Simulation summary

We ran PBEsol on HSE06 geometries on Cu_{i} in sapphire (aluminum(III) oxide) (charge +2, spin 1/2, about Ci symmetry, nucleus: O with 4 Al at 1.91 to 2.07 Å and 1 Cu at 1.93 Å, 1.93 Å from the atom with the most spin, mean of 4 alike) and found that its a_iso(¹⁷O) is -27.3 MHz, its anisotropic part b of the ¹⁷O hyperfine interaction (A∥ = a_iso + 2b) is -17.3 MHz, its e²qQ/h for ¹⁷O is 2.45 MHz and its N↑ − N↓ in the atom's Voronoi cell is 0.098 electrons.